DFT results

We ran GGA-PBEsol on Ga2AlPSb2 in Imm2, #44 (remark: without LO-TO splitting) and found that its ω_max(Γ) is 376 cm-1.
We ran GGA-PBEsol on TiNiSi4 in R-3m, #166 (-1.5% uniaxial strain along [11-20]) (remark: without LO-TO splitting) and found that its ω_max(Γ) is 419 cm-1.
When gamma-molybdenum monocarbide (+2% biaxial strain in the (0001) plane) is calculated with HSE (remark: without LO-TO splitting), the ω_max(Γ) is 596 cm-1.
When Li2SnSTe2 in P3m1, #156 is calculated with r²SCAN (remark: without LO-TO splitting), the ω_max(Γ) is 277 cm-1.
When ordered HgS0.2Se0.8 in R3m, #160 is calculated with r²SCAN (remark: without LO-TO splitting), the ω_max(Γ) is 245 cm-1.
We ran r²SCAN on ordered Na0.8Li0.2I in Immm, #71 (remark: without LO-TO splitting) and found that its ω_max(Γ) is 206 cm-1.
When BaSrLu2Se6 in Cm is calculated with GGA-PBEsol (remark: without LO-TO splitting), the ω_max(Γ) is 216 cm-1.
When HfZrSe3Te in P3m1, #156 (-2.25% uniaxial strain along [1-100], other dimensions held) is calculated with r2SCAN+D3(BJ) (remark: without LO-TO splitting), the ω_max(Γ) is 259 cm-1.